With scalar-relativistic CCSD(T), we obtain for a pair of neutral Ca and Sn atoms in vacuum (lowest electronic state found, relative to the separated-atom limit) (remark: not checked against measurements) an interaction energy at a separation of 1.3 Å of 53.37 eV, an interaction energy at a separation of 1.4 Å of 36.83 eV, an interaction energy at a separation of 1.5 Å of 25.55 eV, an interaction energy at a separation of 1.6 Å of 17.87 eV, an interaction energy at a separation of 1.8 Å of 8.995 eV and an interaction energy at a separation of 2 Å of 4.756 eV.
Calculations on the gas-phase reaction AlMeCl2(AsH3) → AlMeCl2 + AsH3 with a collision-limit estimate on ωB97M-V//PBE0-D3(BJ) (remark: not checked against measurements; at the collision or kT/h limit) yield an upper limit of log10 k∞ (k∞ in s⁻¹) at 400 °C of 13.1.
Calculations on substitutional N (N_Co) in the off-centre configuration in CoSi (cobalt monosilicide) (space group P2_13, cubic) with RPBE (remark: not checked against measurements) yield a ΔE_f relative to the most stable N site (Co-rich limit set by E_f = 0 for a native defect) of 1.63 eV, a ΔE_f relative to the most stable N site (Si-rich limit set by E_f = 0 for a native defect) of 0.00 eV and a ΔE_f relative to the most stable N site (midpoint chemical potentials) of 0.10 eV.
Calculations on tricarbonyl(cycloheptatriene)molybdenum adsorbed on a full inhibitor layer of acetylacetone (enol) (bound by Hacac + OH* → C5H7O2* + H2O; 3.6 per nm²), less one molecule per cell, on amorphous Al2O3 with 7.2 OH/nm² (1.11 nm² of surface per supercell) with transition-state theory on ωB97M-V//r²SCAN+rVV10 (remark: not checked against measurements; one patch of a glass that a learned potential made; the slab has a lower form; with estimated vibrations) yield an Arrhenius activation energy of molecular desorption at 250 °C of 0.69 eV, a lg(k_des/s⁻¹), molecular desorption, T = 150 °C of 9.7, a lg(k_des/s⁻¹), molecular desorption, T = 250 °C of 11.3 and a lg(k_des/s⁻¹), molecular desorption, T = 350 °C of 12.3.